Computed values

1. α-As₂Te₃ (C2/m, monoclinic): rev-vdW-DF2 directionally averaged hole effective mass (harmonic mean) 0.132 m_0; vs observed: hole mass = 0.5 m_e